DFT results

Ti3Sb (space group I4/mmm), neutral interstitial O, 36-atom cell by r2SCAN meta-GGA => largest atomic shift in the host crystal 0.280 angstrom
CsSrN9 (space group C2/c), neutral interstitial Ar, 44-atom cell by r2SCAN meta-GGA => largest atomic shift in the host crystal 1.837 angstrom